| Formula | Symmetry | Case | Theory | Remark | Result |
|---|---|---|---|---|---|
| orthorhombic Ti2PtPd3 intermetallic | Pmm2, orthorhombic | - | r2SCAN | doubtful: it relaxed to a cell whose proportions differ from the given one's by over 8% | density of states within about 0.2 eV of the Fermi energy 0.510 states/eV per atom |
| cubic lithium arsenide (Li3As) | Pm-3n, cubic | using the Li3P cell parameters | PBEsol | without LO-TO splitting | highest phonon wavenumber at q = 0 (without LO–TO splitting) 598 cm-1 |